## SnGeF6 in R-3
HSE results
calculated minimum direct band gap: 5.61 eV

## LaZrN2 in R-3m
r²SCAN+rVV10 results
V/N: 14.5 Å³ per atom

## VO2F in Cc
r²SCAN, of the electrons alone results
n: 2.211
refractive index anisotropy (Δn): 0.539

## chalcopyrite CaGeN2
r²SCAN+rVV10 results
V/N: 13.0 Å³ per atom

## K2RhInH6 in Fm-3m, temperature: 300, doping: 20
r²SCAN's bands with HSE06's correction to the gap (with spin-orbit coupling) results
calculated CBM − VBM energy difference with spin-orbit interaction (negative for overlap): 0.85 eV

## Bi2ThO3S2 in P4/nmm
r²SCAN+rVV10 results
calculated bandgap energy: 1.10 eV

## CaNb2O3(PO4)2 in C2/c
r²SCAN results
calculated minimum direct band gap: 3.13 eV

## cubic perovskite SrNbO3
r²SCAN results
heat of formation: -3.09 eV/atom